First-principles data

With WC, we obtain for orthorhombic BaTiO3 a calculated energy gap of 2.2 eV. In experiments on BaTiO3 (P4mm), the band gap is 3.2 eV (undoped).
Calculations on tetragonal ordered Sc0.75Al0.25N [I4/mmm] with HSE06 yield a calculated direct gap Eg,dir of 1.404 eV.
With PBEsol, we obtain for rhombohedral Sr2AuP [R3m] an aggregate shear-wave velocity VS of 1.746 km s⁻¹ and an elastic Debye temperature θD of 185.8 K.
With r2SCAN+D3(BJ), we obtain for TiSnS3Te [P3m1] a density of states N(E) averaged over approximately EF ± 0.2 eV of 0.520 states/eV per atom.